First-principles data

Au4MgBa2Si3 in P-4m2, point defect Mg(Si)^0 (4-fold site), 40 atoms per supercell, pure elements as reference | r²SCAN | formation energy: -0.2 eV